1. fluorinated α-Al2O3(0001) with 10.2 F/nm², ligand transfer F* + Al(CH3)3 → CH3* + AlF(CH3)2, which hands CH3 to a top Al atom (originally bonded to 2 O and 2 F; already with 1 CH3 in place of as many F), surface area of 1.37 nm² per cell: rev-vdW-DF2//r2SCAN+rVV10 (remark: not checked against measurements; the starting surface has a lower form) most strongly bound state energy found, relative to the isolated reactants -2.11 eV
2. α-AlF3(01-12) with one extra AlF3 formula unit, ligand transfer F* + AlCl3 → Cl* + AlFCl2, which hands Cl to the added Al atom (originally bonded to 5 F), surface area of 1.92 nm² per cell: ωB97M-V//r2SCAN+rVV10 (remark: not checked against measurements) most strongly bound state energy found, relative to the isolated reactants -2.72 eV, ΔEr from the lowest-energy bound state found to the separated products 2.78 eV